Calculated properties

OH-terminated α-cristobalite SiO2(101) with 4.9 single Si-OH groups per nm², band of the Hf-N stretch of N bonded to two C and Hf (mixed with the rock of CH3 bonded to N; one mode per cell) at the reacting site after the step O-H* + HfCp(NMe2)3 → O-Hf(C5H5)(NMe2)2* + HNMe2, 1.6 nm² cell by r²SCAN+rVV10 (remark: the product may have lower forms) → d_avg of the bonds involved in the stretching mode 2.011 Å, bond-parallel Cartesian force constant k_∥ between the two bonded atoms 19.5 eV/Å², weight of the assigned motion in the band 43 %
Si(001)-(2×1) surface terminated with hydrogen except at the reaction site, band of the Si-H stretch of SiH2 bonded to two Si (the lower in wavenumber of 2 such; one mode per cell) at the reacting site before the step Cl* + H* → HCl(g) (with one atom from each of two neighbouring top atoms that aren't dimerised (SiH-Cl and SiH-H); each site atom also has an outer H), 2.4 nm² cell by rev-vdW-DF2 → d_avg of the bonds involved in the stretching mode 1.504 Å
β-Si3N4(0001) with 6.0 NH2 and 6.0 NH per nm², band of the antisymmetric N-H stretch of weakly hydrogen-bonded NH2 bonded to Si (one mode per cell) at the reacting site before the step N-H* + SiH2I2 → N-SiH2I* + HI, 1.5 nm² cell by r²SCAN+rVV10 → d_avg of the bonds involved in the stretching mode 1.011 Å, bond-parallel Cartesian force constant k_∥ between the two bonded atoms 41.9 eV/Å², H···N H-bond distance 2.24 Å